Calculated properties

## single Sc_Mo defect on a site 0.7 Å under the stepped (321) surface of Mo
rev-vdW-DF2 results
remark: this method missed its lab check on pure metals
ΔE_sub (Sc from Sc(s), Mo to Mo(s)): -1.15 eV
segregation energy relative to the equivalent site 4.0 Å below the surface (negative if this site is favored): -0.97 eV

## Re on Ta's site in amorphous Ta40W35Si25, mean over sites
r2SCAN meta-GGA results
remark: not checked against measurements; a learned potential made the glass; only 2 sites gave a value
substitutional energy with respect to bulk rhenium and bulk tantalum: 0.37 eV